When Sc on Ga's site next to a vacancy of N in wurtzite GaN (P63mc) (charge +2, spin 1/2, about Cs symmetry) is calculated with r2SCAN on HSE06 geometries, the net spin on all the Ga atoms is 0.46 electrons, the net spin on all the N atoms is 0.34 electrons and the net spin on all the Sc atoms is 0.19 electrons.
When W on Ga's site in beta-Ga2O3 (C2/m) (charge +1, spin 1, on the Ga site with 6 O at a mean 2.00 Å, about C1 symmetry) is calculated with PBEsol on HSE06 geometries, the net spin on all the Ga atoms is 0.12 electrons, the net spin on all the O atoms is 0.48 electrons and the net spin on all the W atoms is 1.40 electrons.